Calculated properties

| Crystal | Space group | System | Method | Remark | Result |
|---|---|---|---|---|---|
| abstraction Al(CH3)2Cl(g) + CF3(g) → Al(CH2)(CH3)Cl(g) + CHF3(g) | - | - | transition-state theory with Eckart tunneling on PBE0-D3(BJ)//ωB97X-D3(BJ) | - | log10 of the high-pressure-limit rate constant (cm³ molecule⁻¹ s⁻¹) at 100 °C -17.9; log10 of the high-pressure-limit rate constant (cm³ molecule⁻¹ s⁻¹) at 200 °C -17.3; log10 of the high-pressure-limit rate constant (cm³ molecule⁻¹ s⁻¹) at 300 °C -16.9; log10 of the high-pressure-limit rate constant (cm³ molecule⁻¹ s⁻¹) at 400 °C -16.5 |
| gas-phase reaction MoO2(acac)2 + SiH3NHSiH3 → MoO(N(SiH3)2)(acac)2(OH) | - | second reactant: a molecular model of an imide bridge; surface modeled: silicon nitride; acac: acetylacetonate | ωB97M-V//ωB97X-D3(BJ) | - | Eckart transmission coefficient for the highest-energy transition state at 100 °C 5.3; Eckart transmission coefficient for the highest-energy transition state at 200 °C 2.5; Eckart transmission coefficient for the highest-energy transition state at 300 °C 1.8; Eckart transmission coefficient for the highest-energy transition state at 400 °C 1.5 |
| bare monoclinic HfO2(-111) | - | S atom (bonded to H and C, and to Hf of the surface; donating an H bond to O) of intact adsorbed MeSH, coverage 0.76 per nm² | HSE06 ΔSCF on r²SCAN+rVV10 geometries | not checked against measurements; at best metastable, as a reacted form is lower | core-level S 2p3/2 binding-energy shift (relative to S bonded to H and C in gaseous MeSH) -0.75 eV |
| cubic WN | #221 | Pt dissolved, rich limits set by the pure elements or spontaneous vacancies, ignoring other compounds | RPBE on r²SCAN geometries | not checked against measurements | W-rich equilibrium activation enthalpy of interstitial diffusion, with its most stable site as the zero of energy 4.64 eV; N-rich equilibrium activation enthalpy of interstitial diffusion, with its most stable site as the zero of energy 5.11 eV |